{"formula": "monoclinic ZrO2", "sg": "P21/c", "case": "Cu_Zr, M_tot = 2 μ_B at q = +1, M_tot = 1 μ_B at q = 0", "xc": "DD-r2SCAN", "remark": "the same atoms are lower as another defect", "generalized coordinate change ΔQ, charge states +1/0 [amu^½ Å]": 2.74, "peak atomic displacement for the +1/0 charge-state pair [angstrom]": 0.19}